Simulation summary

Formula, Symmetry, Functional, net spin moment [μB/atom]
KCuTiS3, Cmcm, GGA-PBE, 0.0
Al1 Rh3, Pm-3m, r²SCAN, 0.0